{"formula": "caesium hexafluorohafnate", "sg": "No. 164", "xc": "HSE06", "remark": "without LO-TO splitting", "highest Γ-point phonon frequency [cm^-1]": 579}